Simulation summary

| formula | symmetry | method | result |
|---|---|---|---|
| ZnTi2O4 | P41212 | r2SCAN meta-GGA | density 4.92 g cm⁻³; ΔE vs. competing phases 115 meV/atom; atomization energy per atom 5.91 eV/atom |
| MgAlVO4 | Imma, No. 74 | r2SCAN meta-GGA | density 3.92 g cm⁻³; ΔE vs. competing phases 19 meV/atom; atomization energy per atom 6.04 eV/atom |
| NiPtBi2 | P-3m1, No. 164 | r²SCAN+rVV10 | density 13.38 g cm⁻³; ΔE vs. competing phases 66 meV/atom; atomization energy per atom 4.17 eV/atom; N(EF) 0.53 per eV per atom |
| AlSbO4 | P2/c | r²SCAN+rVV10 | density 5.93 g cm⁻³; atomization energy per atom 5.37 eV/atom |